First-principles data

We ran r2SCANh on Li22Mg5Mn4N18 in P1 and found that its formation enthalpy is -0.61 eV/atom.
We ran r2SCAN on cubic Mn$_2$Pd in Fd$\bar{3}$m and found that its formation enthalpy is -0.03 eV/atom.
When monoclinic MgSb$_5$ in C2/m is calculated with r2SCAN+rVV10, the formation enthalpy is -0.06 eV/atom.
We ran r2SCAN on monoclinic Pb$_{11}$Mg$_{18}$O$_{40}$ in C2/m and found that its formation enthalpy is -2.00 eV/atom.
We ran r2SCAN+U on MnRhO3 in P63/mmc and found that its formation enthalpy is -1.43 eV/atom.
When Fe4AlGeO8 in R3 is calculated with r2SCAN, the formation enthalpy is -1.87 eV/atom.
We ran r2SCAN+rVV10 on trigonal HfRu$_2$Se$_6$ in P3m1 and found that its formation enthalpy is -0.72 eV/atom.
When monoclinic Cu$_2$FeF$_6$ in P2$_1$/c is calculated with HSE06, the formation enthalpy is -2.10 eV/atom.
We ran r2SCAN on orthorhombic ScFe$_4$Si$_2$ in Pnnm and found that its formation enthalpy is -0.39 eV/atom.
We ran r2SCAN on trigonal In$_3$N in P3m1 and found that its formation enthalpy is -0.04 eV/atom.
We ran r2SCAN+rVV10 on monoclinic MgZrSnO$_4$ in P2$_1$/c and found that its formation enthalpy is -2.83 eV/atom.
When rhombohedral ZnFeAl$_2$Te$_6$ in R$\bar{3}$m is calculated with r2SCAN+rVV10, the formation enthalpy is -0.28 eV/atom.
We ran HSE06 on cubic Mg$_3$IrO$_6$ in Ia$\bar{3}$ and found that its formation enthalpy is -1.85 eV/atom.
We ran HSE06 on orthorhombic vanadium(II) oxide (VO) in Pmmn and found that its formation enthalpy is -2.48 eV/atom. Measurements on VO (Fm-3m) find a formation enthalpy of -432 kJ/mol (298 K).
We ran r2SCAN+U on CuCrTiO4 in C2221 and found that its formation enthalpy is -2.16 eV/atom.
When orthorhombic CuZnGaS$_3$ in C222 is calculated with r2SCAN, the formation enthalpy is -0.80 eV/atom.